Simulation summary

GGA-PBEsol gives a Cr-on-Pd substitution in InPd in Pm-3m (site fraction 1/16) (remark: doubtful) a total spin moment per cell of 3.137 Bohr magnetons. HSE gives AlIn6P7 in Cm a computed largest gap near E_F of 1.667 eV and a computed occupied-unoccupied gap of 1.667 eV. SevenNet-l3i5 (machine-learned potential) predicts that Ga substituting for Al in Ti3Cu4Al2 in P-3m1 (1 in 8) has a substitution energy E_sub of 0.16 eV. HSEsol gives Zn3Cu2(010) in Fdd2 (9.2 Å thick layer) a computed bandgap energy of 0.00 eV. GGA-PBEsol gives a neutral O vacancy (next to 2 Bi) in Bi2FeBa3O9 in P-3m1 (pure-element reservoirs, 30-atom supercell) a formation enthalpy of 1.55 eV. r2SCAN+rVV10 predicts that InZnMoF6(11-20) in P312 (5.5 Å thick layer) has a total magnetic moment per atom of 0.33 Bohr magnetons per atom. r2SCAN+SOC predicts that an Al-on-As substitution in a sheet of Co2AsTe2 (site fraction 1/7) (remark: doubtful) has a workfunction of 4.88 eV. HSE12 gives Al4RhIr3(100) in I4/mmm (6.3 Å thick layer) (remark: doubtful: it includes the strain energy of another functional's geometry) a surface energy γ of 2.34 J m-2.